Calculated properties

Within DFT (r2SCAN), ErAsTe (Pnma) is found to have a formation energy of -1.3 eV per atom.

Cr3GeC (Cmcm) was studied in DFT (r2SCAN), where its volume equals 12 Å³ per atom.